Computed values

DFT-LDA run on Be4SeS3 (I4mm) (remark: doubtful: it includes the strain energy of another functional's geometry) finished: enthalpy of mixing ΔH_mix from the P4/nmm end members BeSe and BeS = 2.631 meV/atom